Calculated properties

tetragonal Al4AgNa3O8 (No. 81)
functional: hybrid DFT (HSE06)
calculated band gap in the presence of spin-orbit coupling: 3.82 eV

rhombohedral Pt3Zn4Ag4O12 (No. 160)
functional: hybrid DFT (HSE06)
calculated band gap in the presence of spin-orbit coupling: 2.14 eV
ρ_calc: 8.06 g/cm^3
decomposition energy (negative if stable): 65 meV/atom

Zr25O30SeS19 (I4)
functional: hybrid DFT (HSE06)
calculated band gap in the presence of spin-orbit coupling: 1.79 eV

monoclinic SnGa7Mg16Ag8PS31 (No. 8)
functional: r2SCANh
calculated band gap in the presence of spin-orbit coupling: 1.80 eV
ρ_calc: 3.35 g/cm^3
decomposition energy (negative if stable): 44 meV/atom